compound, symmetry, case, theory, CBM depth below vacuum [eV]
tin (Sn), P6_3/mmc, "(0001) facet, film thickness: 3.8 Å, termination: H", DFT-PBE, 4.50
(11-20) Al5As3P2 surface, R3m, 8.0 Å thick layer, DFT-PBE, 4.26